DFT results

compound	space group	system	theory	result
rhombohedral InHg	R-3m	-1.5% isotropic strain within the (0001) plane	PBE+D4	average DOS within approximately ±0.2 eV of the Fermi level 0.440 states/eV per atom; average vF 12.15 10⁵ m/s
Hf2TiC3	P-3m1	-	PBE	average DOS within approximately ±0.2 eV of the Fermi level 0.141 states/eV per atom
Si4Ge3C	P-43m	-	SCAN	average DOS within approximately ±0.2 eV of the Fermi level 0.039 states/eV per atom
fluorite-type NiSi2	-	+1.5% isotropic strain within the (001) plane	PBEsol	average DOS within approximately ±0.2 eV of the Fermi level 0.296 states/eV per atom; average vF 6.597 10⁵ m/s; E_strained − E_unstrained 2.096 meV/atom; ⟨σ∥⟩ (tension positive) 1.833 GPa
tetragonal Nb2SnBaO6	P4/mmm	-	vdW-DF-C09	average DOS within approximately ±0.2 eV of the Fermi level 0.304 states/eV per atom
Pd4GeSi3	Pm	-	PBE	average DOS within approximately ±0.2 eV of the Fermi level 0.245 states/eV per atom
monoclinic FeCrCl4	Cm	-	r2SCAN+rVV10	average DOS within approximately ±0.2 eV of the Fermi level 0.486 states/eV per atom; spin polarisation in the vicinity of the Fermi level -61.10 %; maximum local spin moment 3.732 μB
orthorhombic WNb2VC4	Pmm2	-	SCAN	average DOS within approximately ±0.2 eV of the Fermi level 0.627 states/eV per atom